First-principles data

With HSE06 on r2SCAN geometries, we obtain for the O atom (of those within 4 Å) whose 1s level changes most at an O vacancy holding two H (charge 0) in amorphous In-Ga-Zn oxide (In:Ga:Zn = 5:1:3) (remark: such values missed their lab check; a learned potential made the glass; some sites include a lasting rearrangement of the glass) a mean abs(C_Q) of ¹⁷O over 6 sites of 3.38 MHz, a minimum absolute nuclear quadrupole coupling constant C_Q of oxygen-17 among 6 sites of 1.82 MHz, a ¹⁷O C_Q magnitude (max of 6 sites) of 4.93 MHz and a variability (1 SD) in the magnitude of the ¹⁷O QCC (C_Q) across 6 sites of 1.30 MHz.
With HSE06 on r2SCAN geometries, we obtain for the O atom (of those within 4 Å) whose 1s level changes most at an O vacancy holding one H (charge +1) in amorphous 2:1:3 indium-gallium-zinc oxide (remark: such values missed their lab check; a learned potential made the glass; some sites include a lasting rearrangement of the glass) a mean abs(C_Q) of ¹⁷O over 21 sites of 2.93 MHz, a minimum absolute nuclear quadrupole coupling constant C_Q of oxygen-17 among 21 sites of 1.01 MHz, a ¹⁷O C_Q magnitude (max of 21 sites) of 5.85 MHz and a variability (1 SD) in the magnitude of the ¹⁷O QCC (C_Q) across 21 sites of 1.39 MHz.
Calculations on a hydroxyl's O at interstitial H (charge +1) in a-In-Ga-O (cation ratio In:Ga = 1:1) with LAK on r2SCAN geometries (remark: such values missed their lab check; a learned potential made the glass; some sites include a lasting rearrangement of the glass) yield a mean ¹⁷O abs(C_Q), 5 sites bonded to 3 In of 5.24 MHz and a 9-site mean of the magnitude of C_Q = eQV_zz/h for O-17 bound to 1 In and 1 Ga of 5.86 MHz.
With LAK on r2SCAN geometries, we obtain for the O atom (of those within 4 Å) whose 1s level changes most at an O vacancy (charge +2) in a-In-Zn-O (cation ratio In:Zn = 1:3) (remark: such values missed their lab check; a learned potential made the glass; some sites include a lasting rearrangement of the glass) a mean abs(C_Q) of ¹⁷O over 34 sites of 2.57 MHz, a minimum absolute nuclear quadrupole coupling constant C_Q of oxygen-17 among 34 sites of 1.19 MHz, a ¹⁷O C_Q magnitude (max of 34 sites) of 4.58 MHz, a variability (1 SD) in the magnitude of the ¹⁷O QCC (C_Q) across 34 sites of 0.76 MHz, a 8-site mean of the magnitude of C_Q = eQV_zz/h for O-17 bound to 2 In and 2 Zn of 2.50 MHz and a 14-site mean of the magnitude of C_Q = eQV_zz/h for O-17 bound to 1 In and 3 Zn of 2.26 MHz.